Computed values

crystal, space group, system, functional, result
SrTaNO2, Ima2, -, HSE06, maximum first-shell Sr–neighbour separation r_max 3.139 Å
SrNiPb2, Cmcm, at 3 GPa, r2SCAN, maximum first-shell Sr–neighbour separation r_max 3.837 Å; volumetric strain -4.945 %
SrCaIrPtSn4, Amm2, -0.5% biaxial strain in the (001) plane, r2SCAN, maximum first-shell Sr–neighbour separation r_max 3.643 Å; lattice strain Δd/d0 of the (001) planes 0.491 %
Sr2Nb2O7, Cmc21, -, r2SCAN, maximum first-shell Sr–neighbour separation r_max 3.035 Å
SrZrSe3, Pnma, uniaxially strained by -1% along [001], r2SCAN, maximum first-shell Sr–neighbour separation r_max 3.416 Å; mean lateral strain ε_lat 0.349 %
Sr2Ta2O7, Cmc21, -, r2SCAN, maximum first-shell Sr–neighbour separation r_max 2.892 Å
SrCu2O3, Pmmn, at 20 GPa, PBEsol, maximum first-shell Sr–neighbour separation r_max 2.471 Å; volumetric strain -15.18 %
Sr2Mo2CP2, C2/m, +1% biaxial strain in the (100) plane, r2SCAN, maximum first-shell Sr–neighbour separation r_max 2.852 Å; lattice strain Δd/d0 of the (100) planes -0.834 %
Sr2Bi2O2Se3, C2/m, -1.5% biaxial strain in the (001) plane, HSE06, maximum first-shell Sr–neighbour separation r_max 2.501 Å; lattice strain Δd/d0 of the (001) planes 0.917 %
BaSrCuP2, Cmc21, -, r2SCAN, maximum first-shell Sr–neighbour separation r_max 3.401 Å